DFT results

a Pb₄Se₃Te(100) slab in P2₁/m (d_slab = 10.1 Å) was studied in r2SCAN (remark: doubtful: the cells may differ in a second way, such as a distortion that only some of them made, so their differences needn't come from the stated change), where its electron affinity equals 3.4 eV.

Within SCAN+rVV10, In_B in BN in F4̄3m (1 out of 27) is found to have a substitution energy of 10.5 eV.

a HfTa₃C₂As₂(112̄0) slab in P3m1 (d_slab = 5.0 Å) was studied in HISS (remark: doubtful: it includes the strain energy of another functional's geometry), where its surface energy equals 2.5 J/m².

Ga7As5Sb2 in R3m was studied in r2SCAN, where its formation energy equals -0.4 eV per atom.